ωB97M-V/SMD//B3LYP-D4 with no outer waters and a literature proton hydration energy predicts that the aqueous half-reaction [RuF(OH)4(H2O)]⁻ + e⁻ ⇌ [RuF(OH)4(H2O)]²⁻ (remark: this method missed its lab check; the method's mean absolute error on like measurements is 0.49 V) has a standard reduction potential vs SHE of -0.22 V. PBE0-D3(BJ)/SMD//B3LYP-D4 with 12 explicit outer waters predicts that the aqueous half-reaction [RuO2(OH)(H2O)2]⁺ + H2O + 2 e⁻ ⇌ [Ru(OH)5(H2O)]⁻ (remark: the method's mean absolute error on like measurements is 0.19 V; a closed shell was kept, though an open one is lower) has a standard reduction potential vs SHE of 1.02 V. PBE0-D3(BJ)/SMD//B3LYP-D4 with 12 explicit outer waters predicts that the aqueous half-reaction [Ge(OH)5]⁻ + 2 H⁺ + 2 e⁻ ⇌ [Ge(OH)3]⁻ + 2 H2O (remark: the method's mean absolute error on like measurements is 0.19 V) has a standard reduction potential vs SHE of -0.19 V. r²SCAN-D4/SMD//B3LYP-D4 with no outer waters predicts that the aqueous half-reaction [MoOF2(OH)3]²⁻ + H⁺ + e⁻ ⇌ [MoF2(OH)4]²⁻ (remark: the same calculation in ωB97M-V/SMD missed its lab check; the method's mean absolute error on like measurements is 0.26 V) has a standard reduction potential vs SHE of -0.66 V. PBE0-D3(BJ)/SMD//B3LYP-D4 with no outer waters and a literature proton hydration energy predicts that the aqueous half-reaction [MnO3(OH)] + e⁻ ⇌ [MnO3(OH)]⁻ (remark: the same calculation in ωB97M-V/SMD missed its lab check; the method's mean absolute error on like measurements is 0.38 V) has a standard reduction potential vs SHE of 1.89 V. ωB97M-V/SMD//B3LYP-D4 with 12 explicit outer waters gives the aqueous half-reaction [Cu(C10H12N2O8)]²⁻ + H2O + e⁻ ⇌ [Cu(C10H12N2O8)(H2O)]³⁻ (ligand, in any protonation state: ethylenediaminetetraacetate) (remark: the method's mean absolute error on like measurements is 0.19 V) a standard reduction potential vs SHE of -0.57 V. ωB97M-V/SMD//B3LYP-D4 with no outer waters predicts that the aqueous half-reaction [MoF2(OH)3(H2O)]⁻ + H⁺ + e⁻ ⇌ [MoF2(OH)2(H2O)2]⁻ (remark: this method missed its lab check; the method's mean absolute error on like measurements is 0.49 V) has a standard reduction potential vs SHE of -0.45 V. LC-ωPBE-D3(BJ)/SMD//B3LYP-D4 with no outer waters and a literature proton hydration energy predicts that the aqueous half-reaction [CoF2(H2O)4]⁺ + e⁻ ⇌ [CoF2(H2O)4] (remark: the same calculation in ωB97M-V/SMD missed its lab check; the method's mean absolute error on like measurements is 0.44 V) has a standard reduction potential vs SHE of 1.73 V. r²SCAN-D4/SMD//B3LYP-D4 with no outer waters predicts that the 1e⁻/1H⁺ reduction of [Mo(OH)3(H2O)3]⁺(aq) to [Mo(OH)2(H2O)4]⁺(aq) (remark: the same calculation in ωB97M-V/SMD missed its lab check; the method's mean absolute error on like measurements is 0.26 V) has a standard reduction potential vs SHE of -0.45 V. ωB97M-V/C-PCM//B3LYP-D4 with no outer waters and a literature proton hydration energy predicts that the aqueous half-reaction [AuCl2(H2O)2]⁺ + 2 e⁻ ⇌ [AuCl2]⁻ + 2 H2O (remark: the same calculation in ωB97M-V/SMD missed its lab check) has a standard reduction potential vs SHE of 2.05 V. r²SCAN-D4/SMD//B3LYP-D4 with no outer waters and a literature proton hydration energy gives the aqueous half-reaction [Cu(C2H3N)(H2O)5]²⁺ + e⁻ ⇌ [Cu(C2H3N)(H2O)3]⁺ + 2 H2O (ligand, in any protonation state: acetonitrile) (remark: the same calculation in ωB97M-V/SMD missed its lab check; the method's mean absolute error on like measurements is 0.26 V) a standard reduction potential vs SHE of 0.76 V. LC-ωPBE-D3(BJ)/SMD//B3LYP-D4 with no outer waters and a literature proton hydration energy gives the aqueous half-reaction [Co(C2H7NO)(H2O)4]³⁺ + e⁻ ⇌ [Co(C2H7NO)(H2O)4]²⁺ (ligand, in any protonation state: ethanolamine) (remark: the same calculation in ωB97M-V/SMD missed its lab check; the method's mean absolute error on like measurements is 0.44 V) a standard reduction potential vs SHE of 2.16 V. PBE0-D3(BJ)/SMD//B3LYP-D4 with 12 explicit outer waters gives the aqueous half-reaction [Fe(OH)4]⁻ + H⁺ + e⁻ ⇌ [Fe(OH)3(H2O)]⁻ (remark: the method's mean absolute error on like measurements is 0.19 V) a standard reduction potential vs SHE of 0.27 V. LC-ωPBE-D3(BJ)/SMD//B3LYP-D4 with no outer waters and a literature proton hydration energy predicts that the aqueous half-reaction [Ti(H2O)7]⁴⁺ + e⁻ ⇌ [Ti(H2O)6]³⁺ + H2O (remark: the same calculation in ωB97M-V/SMD missed its lab check; the method's mean absolute error on like measurements is 0.44 V) has a standard reduction potential vs SHE of 2.57 V. ωB97M-V/C-PCM//B3LYP-D4 with no outer waters and a literature proton hydration energy predicts that the aqueous half-reaction [IrCl4(H2O)2] + e⁻ ⇌ [IrCl4(H2O)2]⁻ (remark: the same calculation in ωB97M-V/SMD missed its lab check) has a standard reduction potential vs SHE of 2.01 V. ωB97M-V/C-PCM//B3LYP-D4 with no outer waters and a literature proton hydration energy gives the aqueous half-reaction [Mn(OH)(H2O)5]²⁺ + e⁻ ⇌ [Mn(OH)(H2O)5]⁺ (remark: the same calculation in ωB97M-V/SMD missed its lab check) a standard reduction potential vs SHE of 1.53 V. ωB97M-V/C-PCM//B3LYP-D4 with no outer waters and a literature proton hydration energy predicts that the aqueous half-reaction [MoOF(OH)2(H2O)2] + e⁻ ⇌ [MoF(OH)4(H2O)]⁻ (remark: the same calculation in ωB97M-V/SMD missed its lab check) has a standard reduction potential vs SHE of -0.62 V. r²SCAN-D4/SMD//B3LYP-D4 with 12 explicit outer waters gives the aqueous half-reaction [Sn(C6H4O2)(OH)2(H2O)2] + 2 H⁺ + 2 e⁻ ⇌ [Sn(C6H4O2)(H2O)2] + 2 H2O (ligand, in any protonation state: catecholate) (remark: the method's mean absolute error on like measurements is 0.30 V) a standard reduction potential vs SHE of 0.00 V. r²SCAN-D4/SMD//B3LYP-D4 with no outer waters gives the aqueous half-reaction [VOF2(OH)(H2O)2] + H⁺ + e⁻ ⇌ [VOF2(H2O)3] (remark: the same calculation in ωB97M-V/SMD missed its lab check; the method's mean absolute error on like measurements is 0.26 V) a standard reduction potential vs SHE of 0.36 V. ωB97M-V/C-PCM//B3LYP-D4 with no outer waters predicts that the aqueous half-reaction [MoOF5]²⁻ + H⁺ + e⁻ ⇌ [MoF5(OH)]²⁻ (remark: the same calculation in ωB97M-V/SMD missed its lab check) has a standard reduction potential vs SHE of -0.23 V. PBE0-D3(BJ)/SMD//B3LYP-D4 with no outer waters and a literature proton hydration energy gives the aqueous half-reaction [MoOCl(OH)3(H2O)]⁻ + e⁻ ⇌ [MoCl(OH)5]²⁻ (remark: the same calculation in ωB97M-V/SMD missed its lab check; the method's mean absolute error on like measurements is 0.38 V) a standard reduction potential vs SHE of -1.24 V. PBE0-D3(BJ)/SMD//B3LYP-D4 with no outer waters predicts that the aqueous half-reaction [VO(OH)2(H2O)2] + H2O + H⁺ + e⁻ ⇌ [V(OH)3(H2O)3] (remark: the same calculation in ωB97M-V/SMD missed its lab check; the method's mean absolute error on like measurements is 0.38 V) has a standard reduction potential vs SHE of 0.08 V. ωB97M-V/SMD//B3LYP-D4 with no outer waters predicts that the aqueous half-reaction [RuO2F2(H2O)] + H2O + 2 H⁺ + 2 e⁻ ⇌ [RuF2(OH)2(H2O)2] (remark: this method missed its lab check; the method's mean absolute error on like measurements is 0.49 V) has a standard reduction potential vs SHE of 1.52 V. LC-ωPBE-D3(BJ)/SMD//B3LYP-D4 with no outer waters and a literature proton hydration energy predicts that the aqueous half-reaction [Co(NH3)(H2O)5]³⁺ + e⁻ ⇌ [Co(NH3)(H2O)5]²⁺ (remark: the same calculation in ωB97M-V/SMD missed its lab check; the method's mean absolute error on like measurements is 0.44 V) has a standard reduction potential vs SHE of 2.30 V.